Calculated properties

## WMoN₂ (P3m1)
MACE-MPA-0 (machine-learned potential) results
remark: without LO-TO splitting
top zone-centre optical mode: 539 cm-1

## Zr2VNb2N5 (R3m)
PET-OMAD-S (machine-learned potential) results
remark: without LO-TO splitting
top zone-centre optical mode: 579 cm-1

## Ba₂SrNb₃O₉ (P3̄m1)
MACE-MPA-0 (machine-learned potential) results
remark: without LO-TO splitting
top zone-centre optical mode: 575 cm-1

## Rb₂CaH₄ (I4/mmm)
r²SCAN results
remark: without LO-TO splitting
top zone-centre optical mode: 1172 cm-1

## rock-salt PbSe (Fm-3m), +1.6% uniaxial strain along [110], other dimensions held
GGA-PBEsol results
remark: without LO-TO splitting
top zone-centre optical mode: 50 cm-1
observed: unstrained PbSe (Fm-3m): zone-centre TO phonon = 44 cm⁻¹ (300 K)

## SnSi₃ (Pmn2₁)
r²SCAN results
remark: without LO-TO splitting
top zone-centre optical mode: 487 cm-1

## molybdenum ditelluride, freestanding sheet, ε_biax = +0.5% in plane
CHGNet 0.3.0 (machine-learned potential) results
remark: without LO-TO splitting
top zone-centre optical mode: 255 cm-1

## Bi₂InGaO₆ (P6̄m2)
MACE-MPA-0 (machine-learned potential) results
remark: without LO-TO splitting
top zone-centre optical mode: 594 cm-1

## HfMoN₂ (P6̄m2)
GGA-PBE results
remark: without LO-TO splitting
top zone-centre optical mode: 520 cm-1

## Li6CdCl8 (Fm-3m)
PET-MAD-S 1.6 (machine-learned potential) results
remark: without LO-TO splitting
top zone-centre optical mode: 398 cm-1

## AuIn (P4/mmm), uniaxial strain ε = +3% along [001]
GGA-PBE results
remark: without LO-TO splitting
top zone-centre optical mode: 79 cm-1

## Pb₂CGe (P3m1)
PET-OMat-S (machine-learned potential) results
remark: without LO-TO splitting
top zone-centre optical mode: 404 cm-1